First-principles data

With PBE, we obtain for a (010) slab of orthorhombic SnInAg (space group No. 38) (6.9 Å thick layer) a work function of 4.1 eV.